{"formula": "CH₃CH* → CH₃* + CH* on Al-terminated NiAl(100)", "xc": "rev-vdW-DF2", "d_TS(C–C) of the breaking bond [Å]": 2.09, "ν‡ (magnitude of the imaginary frequency, fixed slab) [cm-1]": 589, "Q_ads^TS (Bader, net) [e]": -1.80, "change in forward activation energy on including zero-point energy [eV]": -0.12}
{"formula": "the reaction CCHCHCHCHC* → 2 CHCHC* on Si/Ti-terminated C54-TiSi2(131) (axes a < b < c)", "xc": "rev-vdW-DF2", "d_TS(C–C) of the breaking bond [Å]": 2.02, "ν‡ (magnitude of the imaginary frequency, fixed slab) [cm-1]": 332, "Q_ads^TS (Bader, net) [e]": -4.00, "change in forward activation energy on including zero-point energy [eV]": -0.11}
{"formula": "CH₂CHCH(ads) → CH₂CH(ads) + CH(ads) on mixed-terminated (N/Ti) TiN(100)", "xc": "rev-vdW-DF2", "d_TS(C–C) of the breaking bond [Å]": 2.13, "ν‡ (magnitude of the imaginary frequency, fixed slab) [cm-1]": 244, "Q_ads^TS (Bader, net) [e]": -0.41, "change in forward activation energy on including zero-point energy [eV]": -0.01}
{"formula": "the reaction CH3CH(CH3)NCHCHNC(CH2)CH3* → CH3CH(CH3)NCH* + CH3C(CH2)NCH* on Ni/Si-terminated NiSi(010) (axes b < a < c)", "xc": "rev-vdW-DF2", "remark": "the saddle has no imaginary mode on a rigid slab", "d_TS(C–C) of the breaking bond [Å]": 2.62, "Q_ads^TS (Bader, net) [e]": -2.53, "change in forward activation energy on including zero-point energy [eV]": -0.13}